Calculated properties

rMS-RPBEl run on AuInSn2 in R3m, rhombohedral finished: calculated energy band gap = 0.00 eV
MS-B86bl run on USiSe in I4/mmm, tetragonal finished: calculated energy band gap = 0.00 eV